First-principles data

Task: estimate the RPBE at r²SCAN's lattice result for the (P_Si–P_Si) defect complex in tetragonal HfSiO₄ (I4₁/amd) (q = 0, point group C1) (remark: the structure may be metastable in r2SCAN).
Answer: mean distance from P to 4 O neighbours (for the defect's P with the shorter distance to its nearest O) 1.549 Å and mean distance from P to 3 O neighbours (for the defect's P with the longer distance to its nearest O) 1.595 Å